At the RPBE + defect scattering theory level, Nb_Si in orthorhombic nickel monosilicide (NiSi) in No. 62 (remark: not checked against measurements) shows a residual resistivity in the dilute limit (averaged over directions) of 35.0 μΩ cm per at.%.

According to RPBE + defect scattering theory, S_i in cubic gold (Au) in No. 225 has a residual resistivity in the dilute limit of 9.63 μΩ cm per at.%.

According to PBEsol + defect scattering theory, Au_i in monoclinic intermetallic AuAl in No. 11 (unit cell angle β = 92°) (remark: not checked against measurements) has a residual resistivity in the dilute limit (averaged over directions) of 10.2 μΩ cm per at.%.

According to LAK + defect scattering theory, F_i in cubic intermetallic Mo3Al in No. 223 (remark: not checked against measurements) has a residual resistivity in the dilute limit of 25.1 μΩ cm per at.%.